With vdW-DF2, we obtain for the (110) facet of Lu2Ge2O7 in C2/m (film thickness 16.1 Å) an E_vac − E_VBM of 7.0 eV.
With DFT (PBEsol), we obtain for a silicon atom occupying an oxygen lattice site (Si_O) in rutile VO2 (Si doping level: 6.25%) (remark: doubtful: the cell's symmetry or starting geometry may have kept it from a lower structure) a unit cell dimension a of 4.605 Å, a unit-cell edge length c of 2.847 Å, a mean dopant–neighbour distance over the 3 closest atoms of 2.425 Å and a ΔV/V (per-atom volumes) of 4.416 %.
Calculations on Ga2RuCa in R-3m with HSEsol yield a N(E) within ~0.4 eV of E_F of 0.385 states/eV per atom.
Calculations on a chlorine atom occupying an oxygen lattice site (ClO) (next to 3 Ir) in Ir3MoO8 in R-3 (site fraction 1/16) with DFT (PBEsol) yield a N(E) within ~0.4 eV of E_F of 0.371 states/eV per atom.
With DFT (PBEsol), we obtain for Zn substituting for Cu in Pd6CuAs in C2/m (1 in 4) a ΔE_sub of -0.7 eV.
Calculations on a strontium atom occupying a lanthanum lattice site (SrLa) (6-fold site) in AlPt9La3B2 in P-3m1 (site fraction 1/6) with r2SCAN meta-GGA yield a unit cell dimension a of 5.837 Å, a unit-cell edge length c of 9.197 Å and a ΔV/V (per-atom volumes) of -0.083 %.
Calculations on an arsenic atom occupying a sulfur lattice site (AsS) in Zn4O3S in I-42m (site fraction 1/4) with r2SCAN meta-GGA (remark: doubtful) yield a total spin moment per cell of 0.333 μB and a largest atomic spin magnetic moment of 0.099 μB.
Calculations on SrLaCuTe3 in P21/m with r²SCAN+D3(BJ)-ATM (remark: doubtful) yield a hole effective mass m_h* harmonically averaged over directions of 0.754 m0.
Calculations on a neutral platinum-on-magnesium antisite defect (PtMg) in Pt2WMg in P4/mmm (32-atom supercell, referenced to the pure elements) with HSE06 hybrid DFT (remark: doubtful: it includes the strain energy of another functional's geometry) yield a defect formation energy of 0.0 eV.
Calculations on GaHf2N in R-3m with r2SCAN meta-GGA yield a N(E) within ~0.4 eV of E_F of 0.330 states/eV per atom.
Calculations on AlHf4C3 in P63/mmc with rev-vdW-DF2 yield a N(E) within ~0.4 eV of E_F of 0.212 states/eV per atom.
With r2SCAN meta-GGA, we obtain for the (101) facet of VRb2F2Br4 in I4/mmm (film thickness 11.6 Å) a largest atomic spin magnetic moment of 0.984 μB.